First-principles data

Formula; Symmetry; System; Theory; Remark; Result
SnIrFeMg; F-43m, No. 216; -; MS-B86bl; -; formation energy -0.08 eV per atom
ZrAs2O6F2; P-3m1, No. 164; -; r2SCAN+D3(BJ); doubtful; lattice constant c 5.663 Å
Ta2BiInO8; I-4, No. 82; -; PBEsol+U; -; theoretical smallest direct gap 2.630 eV
CaFe2C2; I4/mmm; at 4 GPa; r2SCAN; -; volume 11.4 Å³ per atom
NiNb3W2; Pmmm, No. 47; -; PBEsol; without LO-TO splitting; highest zone-center phonon frequency 223 cm⁻¹
Ag2CoSiTe4; I-42m; +2.4% biaxial strain in the (001) plane; r2SCAN; -; net magnetic moment 0.37 μB per atom
SnRu2La2Si; P4mm, No. 99; -; PET-OMat-S (machine-learned potential); -; "shear modulus (Hill average) 26.54 GPa; Young's modulus (Hill average) 69.67 GPa; elastic constant C11 143.6 GPa; elastic constant C12 60.06 GPa; elastic constant C13 31.85 GPa; elastic constant C33 70.23 GPa"
Ni2Au4VTa; C222, No. 21; -; PBEsol; -; formation energy -0.03 eV per atom